Calculated properties

PBEsol on rescaled r2SCAN geometries gives a Cl interstitial defect in orthorhombic rhodium monosilicide (RhSi) (Pnma, No. 62) (kick-out configuration with Cl on the Si site, in equilibrium with 1 bar HCl and 1 bar H2, provided no compound precipitates) (remark: not checked against measurements) a log10 of the chlorine solubility (atoms per host atom) at 100 °C of -84.3, a log10 of the chlorine solubility (atoms per host atom) at 400 °C of -49.1 and a log10 of the chlorine solubility (atoms per host atom) at 800 °C of -32.6.

r2SCAN+rVV10 on rescaled r2SCAN geometries predicts that a Cl interstitial defect in tetragonal moly disilicide (MoSi2) (I4/mmm, No. 139) (Cl2 partial pressure of 1 bar, provided no compound precipitates) (remark: not checked against measurements) has a log10 of the chlorine solubility (atoms per host atom) at 100 °C of -114.9, a log10 of the chlorine solubility (atoms per host atom) at 400 °C of -65.6 and a log10 of the chlorine solubility (atoms per host atom) at 800 °C of -42.6.

RPBE on rescaled r2SCAN geometries gives interstitial Cl in TiB2 (P6/mmm) (under 1 bar of Cl2, if no compound forms) (remark: not checked against measurements) a log10 of the chlorine solubility (atoms per host atom) at 100 °C of -165.7, a log10 of the chlorine solubility (atoms per host atom) at 400 °C of -94.2 and a log10 of the chlorine solubility (atoms per host atom) at 800 °C of -61.0.